Simulation summary

gas-phase dissociative electron attachment e⁻ + SeMe(NHMe) → Se(NHMe) + CH3⁻ / CCSD(T)//ωB97X-D3(BJ) (remark: not checked against measurements) / E_th (thermochemical, 0 K): 2.24 eV
O vacancy near the interface of SiO2 on polar 4H-SiC surfaces, 3.8 Å into amorphous SiO2 from interface 2 (C face, (000-1), of 4H-SiC), site bonded to 2 Si / TASK (remark: one site in one model; shallow levels aren't counted) / lowest-formation-energy charge state with the Fermi level at the valence band edge of 4H-SiC: 2 e / stable charge state for E_F at the 4H-SiC conduction band minimum: 0.00 e
HBr adsorbed on fluorinated rutile TiO2(110), with 5.2 terminal F and 5.2 bridging F per nm², coverage 0.87 per nm², intact / r2SCAN+rVV10 (remark: the surface is metastable, as it has a lower form) / shortest H···F hydrogen-bond distance (adsorbate Br-H donor): 2.19 Å / largest change in Br-H bond length on adsorption: 0.004 Å
clean Pt(111), reaction HfCl4 → HfCl3* + Cl* at a full inhibitor layer of aniline (bound by aniline → aniline*; 1.8 per nm²), 1.67 nm² surface unit cell, gas-phase pressure of 10 Pa / transition-state theory on r2SCAN+rVV10 (remark: not checked against measurements; from a constrained structure, not a true saddle; the top may be a constrained point on the way into the layer; with estimated vibrations) / Arrhenius activation energy of the reaction from the adsorbed state at 250 °C: 0.32 eV / log10 of the frequency factor for reaction of the adsorbed molecule in s⁻¹ at 250 °C: 13.5 / log10(k/s⁻¹) from the adsorbed state at 250 °C: 10.4 / log10 of the rate constant of the reverse reaction in s⁻¹ at 250 °C: 3.4 / log10 of the forward turnover frequency in s⁻¹ at 250 °C, neglecting the reverse reaction: 4.1
amorphous In-Ga-Zn-O (In:Ga:Zn = 2:1:3), O atom (neighbours Zn at 2.03 Å (which has 4 O), In at 2.08 Å (4 O), In at 2.25 Å (4 O), In at 2.31 Å (6 O); 2.71 Å from the defect) at an O vacancy (charge +1; the missing O was bonded to 2 In, 1 Ga and 1 Zn; nearest metals In at 1.9 Å, Zn at 2.2 Å, Ga at 2.3 Å, In at 2.8 Å and Zn at 3.7 Å) / LAK on r2SCAN geometries (remark: not checked against measurements; a learned potential made the glass; this form is never the stable one in HSE06) / isotropic component of the ¹⁷O hyperfine tensor: -64.4 MHz / oxygen-17 principal hyperfine parameter A of smallest magnitude: -53.0 MHz / oxygen-17 principal hyperfine parameter A of intermediate magnitude: -53.5 MHz / principal ¹⁷O hyperfine coupling constant of largest magnitude: -86.9 MHz
amorphous In-Zn oxide (In:Zn = 1:5), H atom (of a hydroxyl; nearest O at 0.969 and 2.08 Å; its O has Zn at 1.97 Å (which has 5 O), Zn at 2.03 Å (5 O), Zn at 2.10 Å (5 O)) at interstitial H (charge +1; as a hydroxyl; nearest metals Zn at 2.4 Å, Zn at 2.5 Å, Zn at 2.6 Å, Zn at 2.6 Å and Zn at 2.7 Å) / LAK on r2SCAN geometries (remark: such values missed their lab check, which had only other elements; a learned potential made the glass; includes a lasting rearrangement of the glass) / ²H quadrupole coupling constant C_Q: 0.281 MHz / electric-field-gradient (EFG) asymmetry η: 0.03
monoclinic HfO2 (P2_1/c), Mo_Hf center, most stable geometry for each charge state / DD-r2SCAN (remark: the supercell may bias an open shell's anisotropy; not checked against measurements) / lowest principal elastic dipole moment at charge 0 (positive sign: defect expands the lattice): -5.3 eV / median of the three elastic dipole tensor eigenvalues for the defect with charge 0 (positive when the crystal tends to expand): -4.5 eV / largest principal value of the elastic dipole tensor in charge state 0 (positive for lattice expansion): -2.2 eV
amorphous InGaZnO4 (cooled at 3 K/ps), O atom (bonded to 3 In at 2.06 to 2.14 Å), defect-free, quenched sample 5 / r2SCAN meta-GGA (remark: such values missed their lab check; a learned potential made the glass) / ¹⁷O quadrupolar coupling constant C_Q: 4.65 MHz / electric-field-gradient (EFG) asymmetry η: 0.59